- Si, pair made of Sn on a lattice site and Ni at an interstitial site, charge +1, spin 1/2, about Cs symmetry, nucleus: Si with 4 Si at 2.36 Å, 5.9 Å from the atom with the most spin, mean of 2 alike: r2SCAN on HSE06 geometries (remark: sensitive to the k-mesh; the isotropic part lacks core polarization) isotropic hyperfine interaction with the ²⁹Si nucleus -6.12 MHz, anisotropic ²⁹Si hyperfine constant b (A∥ = a + 2b) -2.48 MHz